DFT results

The reaction O-H* + MoCl5 → O-MoCl4* + HCl at a full inhibitor layer of trimethoxy(propyl)silane (bound by Si(nPr)(OMe)3 + H* → SiC5H13O2* + CH4O; 2.0 per nm²) on amorphous TiO<sub>2</sub> with 4.1 OH/nm² (1.46 nm² cell, gas at 10 Pa) was studied in transition-state theory on HSE06-D3(BJ)//r²SCAN+rVV10 (remark: not checked against measurements; from a constrained structure, not a true saddle; one patch of a glass that a learned potential made; with estimated vibrations), where its Arrhenius activation energy E<sub>a</sub> with the adsorbed state as initial state, T = 400 °C equals 0.81 eV, its lg(k/s⁻¹) for the reaction starting from the adsorbed state, 400 °C equals 5.2 and its log10 of the reaction probability at 400 °C equals -6.0. Within B2GP-PLYP-D3(BJ)//ωB97X-D3(BJ), the WHF<sub>2</sub> + H⁻ channel of DEA to gaseous WH<sub>2</sub>F<sub>2</sub> (remark: not checked against measurements; a ground state's spin is unsure) is found to have a thermochemical onset at 0 K of 2.42 eV. The point defect F<sub>C</sub> in 4H-SiC (4H polytype, hexagonal (h) C site, charge -1, F relaxed off the site, no free-carrier scattering, averaged over directions) was studied in PBEsol (partly with r²SCAN force constants) + T-matrix and Boltzmann transport (remark: the same calculation in r2SCAN missed its lab check on dopants that give free carriers; the defect's scattering is probably a little low; from a small supercell, whose images affect the defect strongly), where its number density of defects degrading the 300 K lattice thermal conductivity by 10% equals 1.7e+18 per cm³ and its number density of defects degrading the 300 K lattice thermal conductivity by 50% equals 3.4e+19 per cm³. The point defect Bi<sub>Si</sub> in α-quartz SiO<sub>2</sub> (in its lowest form at each charge) was studied in DFT-HSE06 (remark: not checked against measurements), where its relaxation volume at charge +1, Fermi level at the top of the valence band equals 3.8 Å³, its V<sub>rel</sub> (q = +1, E<sub>F</sub> = CBM) equals 20.7 Å³, its gradient of formation energy against tensile biaxial strain, (001) plane, charge +1, p-type limit (E<sub>F</sub> at VBM) equals -8 meV/%, its strain sensitivity of the defect formation energy under [100] uniaxial tensile stress, signed minimum over orientations (q = +1, Fermi level at VBM) equals -16 meV/% and its max. dE_f/dε over orientations (uniaxial stress ∥ [100], tensile ε > 0, q = +1, E<sub>F</sub> = E<sub>VBM</sub>) equals 19 meV/%. A V<sub>Si</sub>-Ga<sub>Si</sub> pair in Si (charge 0, spin 1/2, about Cs symmetry, nucleus: Si with 3 Si at 2.37 to 2.44 Å, 3.73 Å from the atom with the most spin, mean of 2 alike) was studied in DFT-HSE06 (remark: the isotropic part lacks core polarization), where its isotropic part of the ²⁹Si hyperfine tensor equals -58.1 MHz and its axial spin-dipolar term b of the ²⁹Si A-tensor (A∥ = a<sub>iso</sub> + 2b) equals -4.01 MHz. An O atom (bonded to 4 In; 3.55 Å from the defect) at interstitial H (charge -1; as a hydroxyl; nearest metals In at 2.6 Å, In at 2.6 Å, In at 2.8 Å, In at 2.9 Å and In at 3.0 Å) in amorphous In2O3 was studied in DFT-r2SCAN (remark: such values missed their lab check; a learned potential made the glass; it may ionize in a larger cell; metals trap two of the electrons, and in HSE06 such forms are almost never as stable as charge +1; includes a lasting rearrangement of the glass), where its C_Q(¹⁷O) equals -3.14 MHz and its η (EFG) equals 0.77. gaseous BMe3(NH3) (name: amminetrimethylboron) was studied in ωB97M-V//ωB97X-D3(BJ) (remark: not checked against measurements), where its ionisation energy (vertical) equals 9.59 eV and its adiabatic ionization potential equals 8.43 eV. An O atom (neighbours Ga at 1.98 Å (which has 4 O), In at 2.10 Å (5 O), Zn at 2.14 Å (4 O), In at 2.18 Å (5 O); 2.45 Å from the defect) at interstitial H (charge -1; as H on metal; nearest metals Zn at 1.7 Å, Ga at 1.8 Å, Zn at 2.7 Å, Ga at 2.9 Å and Zn at 3.0 Å) in amorphous InGaZnO<sub>4</sub> (a-InGaZnO<sub>4</sub>) was studied in DFT-r2SCAN (remark: such values missed their lab check; a learned potential made the glass; usually not the lowest form at this charge), where its C_Q(¹⁷O) equals 3.05 MHz and its η (EFG) equals 0.41. Within r²SCAN+rVV10 on rev-vdW-DF2 geometries, an ordered monolayer of the thiol C18H38S (R-SH → RS* + ½ H2, R = octadecyl) on bare Ir(111) (remark: this kind of calculation missed its lab check) is found to have a most favourable monolayer density in terms of energy per molecule (of 3.93, 4.49 and 5.24) of 3.93 molecules/nm². Within HSE06 on r²SCAN geometries, an O atom (bonded to 1 In and 2 Zn; 3.43 Å from the defect) at an O vacancy (charge 0; the missing O was bonded to 1 In, 1 Ga and 2 Zn; nearest metals In at 1.4 Å, Zn at 1.8 Å, Zn at 2.6 Å, Ga at 3.0 Å and Ga at 3.6 Å) in amorphous In-Ga-Zn oxide (In:Ga:Zn = 3:1:2) (remark: such values missed their lab check; a learned potential made the glass) is found to have a C_Q(¹⁷O) of 3.45 MHz. Within r²SCAN+rVV10, an inhibitor layer of methanethiol (bound by MeSH → CH3S* + ½ H2) on bare Mo(110) surface (1.54 nm² cell) (remark: this method missed its lab check on layers' densities and losses; its electronic state is in doubt) is found to have a coverage-dependent reaction energy per added molecule (0 to 0.7 molecules per nm²) of -2.74 eV, a coverage-dependent reaction energy per added molecule (0.7 to 1.3 molecules per nm²) of -2.67 eV, a coverage-dependent reaction energy per added molecule (1.3 to 2.6 molecules per nm²) of -2.67 eV, a coverage-dependent reaction energy per added molecule (2.6 to 3.3 molecules per nm²) of -2.75 eV, a coverage-dependent reaction energy per added molecule (3.3 to 4.6 molecules per nm²) of -2.29 eV and a coverage-dependent reaction energy per added molecule (4.6 to 5.2 molecules per nm²) of -2.19 eV. Within DFT-HSE06, an O atom (bonded to 4 Hf at 2.10 to 2.45 Å; 2.4 Å from the defect's centre; 2.5 Å into the monoclinic HfO2 from the interface) at an O vacancy (charge +1; spin moment 1 μB; 1.5 Å into the monoclinic HfO2 from the interface) in a stack of monoclinic HfO<sub>2</sub>(001) slab supported on non-crystalline SiO<sub>2</sub> (remark: one small model of the interface) is found to have a ground-state IAO charge of O of -0.81 e.